Calculated properties

monoclinic Pd2CrTe4 (C2/m, monoclinic), ↑↓↑↓ spin order | GGA-PBEsol | magnetization M 0.00 μ_B/atom
hexagonal NbMnAl (P63/mmc, hexagonal), lattice fixed to that of NbMnGa | HSE06 | magnetization M 0.88 μ_B/atom